Calculated properties

LiRuO3 [C2/c] / HSE06 hybrid DFT / computed Eg (direct) 2.44 eV
NaSr2(SO4)(SeO4)(OH) [P3121], (10-12)-oriented surface / r2SCAN meta-GGA / ionisation energy 5.83 eV
MgHf2TiN4 [P-6m2] / r2SCAN meta-GGA / total magnetic moment per atom 0.00 Bohr magnetons per atom
Ni2SnSb [Pmma] / r2SCAN+rVV10 / G 60 GPa / elastic modulus (E) 157 GPa